Calculated properties

According to PBEsol, a single Hf adatom on Ta(100) (remark: the same calculation in r2SCAN+rVV10 missed its lab check on metal adatoms) has an adatom adsorption energy, E_ads = E(slab+atom) − E(slab) − E(atom) of -6.346 eV.

At the r2SCAN+rVV10 level, an isolated Zn adatom on Rh(111) (remark: this method missed its lab check on metal adatoms; the slab's magnetism may be an artefact) shows an adatom adsorption energy, E_ads = E(slab+atom) − E(slab) − E(atom) of -2.099 eV.

According to PBEsol, a lone Ru adatom on 3% biaxially compressed Au(111) (remark: the same calculation in r2SCAN+rVV10 missed its lab check on metal adatoms) has an adatom adsorption energy, E_ads = E(slab+atom) − E(slab) − E(atom) of -3.592 eV.

According to RPBE, a single Ru adatom on Cu(111) with Cr in a quarter of its top layer (remark: the same calculation in r2SCAN+rVV10 missed its lab check on metal adatoms; the program warned about an electronic state; functionals disagree on its spin; the added element's arrangement is assumed) has an adatom adsorption energy, E_ads = E(slab+atom) − E(slab) − E(atom) of -3.899 eV.

At the RPBE level, an isolated Zr adatom on Os(0001) (remark: the same calculation in r2SCAN+rVV10 missed its lab check on metal adatoms) shows an adatom adsorption energy, E_ads = E(slab+atom) − E(slab) − E(atom) of -6.803 eV.

According to r2SCAN+rVV10, a single Cl adatom on monolayer WS2 (remark: not checked against measurements) has an adatom adsorption energy, E_ads = E(slab+atom) − E(slab) − E(atom) of -0.811 eV.

At the PBEsol level, W/Cu(2 ML)/W(110) with the overlayer pseudomorphic, single adatom (remark: the same calculation in r2SCAN+rVV10 missed its lab check on metal adatoms; the adatom is metastable, as it's lower once it enters or rearranges the surface; the adatom is partly embedded, or the surface buckles under it; functionals disagree on its spin; the added element's arrangement is assumed) shows an adatom adsorption energy, E_ads = E(slab+atom) − E(slab) − E(atom) of -6.083 eV.

According to RPBE, a single Al adatom on Pt(111) under 3% of biaxial tension (remark: the same calculation in r2SCAN+rVV10 missed its lab check on metal adatoms; the program warned about an electronic state) has an adatom adsorption energy, E_ads = E(slab+atom) − E(slab) − E(atom) of -4.641 eV.